Simulation summary

crystal  case  theory  remark  result
clean molybdenum (110) surface  trimethylindium adsorbed on a full inhibitor layer of aniline (bound by aniline → C6H6N* + ½ H2; 2.6 per nm²), less one molecule per cell,, 1.54 nm² surface unit cell  transition-state theory on rev-vdW-DF2//r2SCAN+rVV10  not checked against measurements; with estimated vibrations  Arrhenius E_a for molecular desorption at 250 °C 1.89 eV; log10[k_des,mol (s⁻¹)] at 150 °C -3.8; log10[k_des,mol (s⁻¹)] at 250 °C 0.5; log10[k_des,mol (s⁻¹)] at 350 °C 3.4
W replacing Si at the (112)[1-10] STGB in C11b MoSi2  area per solute atom of 0.82 nm²  RPBE  not checked against measurements  change in Griffith work of interfacial separation per solute atom (Rice-Wang, negative if embrittling), solute at the energetically preferred site on either fracture surface 0.13 eV
amorphous In-Ga-Zn oxide (In:Ga:Zn = 1:3:2)  In atom (bonded to 5 O; 3.14 Å from the defect) at interstitial H (charge -1; as a hydroxyl; nearest metals Ga at 2.4 Å, Zn at 2.7 Å, Ga at 2.9 Å, In at 3.1 Å and In at 3.2 Å)  LAK on r2SCAN geometries  such values missed their lab check, which had only other elements; a learned potential made the glass; metals trap two of the electrons, and in HSE06 such forms are almost never as stable as charge +1; includes a lasting rearrangement of the glass  ¹¹⁵In quadrupolar coupling constant C_Q -283 MHz
α-cristobalite SiO2(101) with 4.9 single silanols per nm²  reaction Hf-O-H* + LaCp3 → Hf-O-La(C5H5)2* + CpH (next cycle's ligand exchange; following O-H* + HfCl4 → O-HfCl3* + HCl and then O-HfCl3* + H2O → O-HfCl2(OH)* + HCl and then O-HfCl2(OH)* + H2O → O-HfCl(OH)2* + HCl and then O-HfCl(OH)2* + H2O → O-Hf(OH)3* + HCl; the grafted Hf is bonded to one O and one OH of the surface), 1.63 nm² cell  r2SCAN+rVV10  -  net charge of the reacting O atom from Bader analysis of the transition state -1.25 e; net charge of the reacting H atom from Bader analysis of the transition state 0.38 e; net charge of the reacting La atom from Bader analysis of the transition state 1.93 e
face-centered cubic iridium  Ru(Ir)  r2SCAN meta-GGA  the same calculation in PBEsol missed its lab check  triply degenerate eigenvalue of the elastic dipole tensor (> 0 for dilatation of the crystal) -1.7 eV
atomic Cl adsorbed on bare anatase TiO2(101)  surface concentration 0.86E14 cm-2  r2SCAN+rVV10  -  q_ads (Bader, net) -0.23 e; adsorption-induced vacuum level shift 0.15 eV; size of the Hirshfeld-partitioned spin moment on the adsorbed species 0.61 Bohr magnetons
metathesis reaction Ta(CH3)3Cl2 + SiH2Cl2 → Ta(CH3)2Cl3 + SiH2ClCH3 in the gas phase  -  ωB97X-D3(BJ)  -  distance between the newly bonded Ta and Cl atoms in the first product 2.32 Å; Ta-Cl Mayer BO (bond formed, product 1) 1.13; q_Ta (Hirshfeld, product 1) 0.65 e; length of the newly formed Si–C bond in the second product 1.86 Å; Mayer bond order of the new Si-C bond in the second product 1.13; Hirshfeld charge of the silicon atom in the second product 0.35 e
p(2×2) asymmetric-dimer structure of clean Ge(100)  PCl3 adsorbed, in-plane cell area 1.28 nm², pressure of the gas 10 Pa  transition-state theory on optB88-vdW//r2SCAN+rVV10  not checked against measurements  log10 of the equilibrium site occupancy (fraction of sites) by the intact molecule at 250 °C, neglecting reactions -6.0